DFT results

When a neutral Li_Se center in ordered Li2Se0.25S0.75 (Pm-3m) (periodic cell with 48 atoms) is calculated with PBE, the average outward displacement of the defect's nearest neighbors is 0.142 Å and the largest host-atom relaxation distance is 0.142 Å.